{"compound": "wurtzite ZnO with Ca on 50% of the cation sites", "system": "stress-free, one quasi-random Zn24Ca24O48 cell", "method": "r2SCAN+rVV10", "average Born effective charge of Zn perpendicular to the c axis [e]": 2.01, "mean Z*33 of Zn (3 ∥ c) [e]": 2.01, "average Born effective charge of Ca perpendicular to the c axis [e]": 2.19, "mean Z*33 of Ca (3 ∥ c) [e]": 2.33, "average Born effective charge of O perpendicular to the c axis [e]": -2.10, "mean Z*33 of O (3 ∥ c) [e]": -2.17}